First-principles data

r2SCAN+rVV10 run on AgIn5S8 (P-42m) finished: shortest In–S bond length = 2.43 Å, shortest Ag–S bond length = 2.54 Å
r2SCAN run on MgCoSn4 (P4/mmm) finished: ⟨V_Bader⟩(Mg) = 8.0 Å3, ⟨V_Bader⟩(Co) = 14.9 Å3, ⟨V_Bader⟩(Sn) = 30.0 Å3
r2SCAN run on KLi4Ag3F12 (Im-3) finished: plasma energy ħω_p = 0.11 eV, Fermi-surface rms average of vF = 0.07 ×10⁵ m/s, figure of merit ρ0λ = 275 ×10⁻¹⁶ Ω m², transport spin polarization = 100 %
r2SCAN+U+rVV10 shifted to the HSE06 gap run on CuNi2(SeO3)2Cl2 (C2/m) finished: principal refractive index at 589 nm (axis inclined 50° to c) = 1.95, refractive index nb at 589 nm = 1.97, refractive index at 589 nm in a direction 24° from the a axis = 2.10
r2SCAN+rVV10 run on Cs2RbAs2Cl9 (P-3m1) finished: calculated electronic band gap = 2.6 eV
HSE06 run on Cu2ZrTe3 (C2/m) finished: calculated lowest direct bandgap = 0.52 eV, bandgap calculated with spin–orbit coupling (SOC) = 0.18 eV, calculated direct band gap with SOC = 0.42 eV
r2SCAN run on V7Os (I4/mmm), 189Os Mössbauer resonance finished: Os Mössbauer isomer shift with respect to the ¹⁸⁹Ir source = -1.88 mm/s
r2SCAN run on Mg2Pd2Ga (C2/c) finished: R(450 nm) = 58 %, R(550 nm) = 66 %, R(633 nm) = 68 %, R(650 nm) = 67 %